Calculated properties

A neutral C interstitial in V5P3 (P63/mcm) (32-atom cell, P-rich) was studied in LDA (remark: doubtful: it includes the strain energy of another functional's geometry), where its energy of formation equals -1.54 eV.
Within MACE-MPA-0 (machine-learned potential), a P_As center (next to 6 Cr and 3 Ti) in hexagonal TiCrAs (No. 189) (site fraction 1/9) is found to have a ΔE_sub of -1.47 eV.
A neutral Y_Al center in tetragonal MgY2AlN (No. 123) (30 atoms/cell) was studied in HSE06, where its density of states N(E) averaged over approximately EF ± 0.4 eV equals 0.396 states/eV per atom.
A Ti_In center in cubic AuIn2 (No. 225) (site fraction 1/16) was studied in r2SCAN+rVV10 (remark: doubtful), where its ΔE_sub equals 0.33 eV.
A Mg_Li center in rhombohedral Li2TlBiCl6 (No. 148) (site fraction 1/6) was studied in DD-RSH-CAM, where its computed ε(lowest unoccupied) − ε(highest occupied) equals 2.924 eV, its net spin magnetization integrated over the cell equals 1 μ_B and its maximum atom-resolved spin moment equals 0.413 μ_B.
Within SevenNet-0 (machine-learned potential), the (110) surface of FeCoAl2 (Fm-3m) (10.0 Å film) is found to have a specific surface energy of 1.91 J/m^2.
tetragonal MgCuAgTiS4 (No. 82) was studied in PBEsol+DMFT, where its largest long-lived d-shell local moment in the paramagnetic state equals 0.000 μ_B and its maximum equal-time d-shell moment equals 1.480 μ_B.
cubic RhPdNiAl (110) (No. 216) (d_slab = 8.4 Å) was studied in HSE12s (remark: doubtful), where its work function Φ equals 4.56 eV.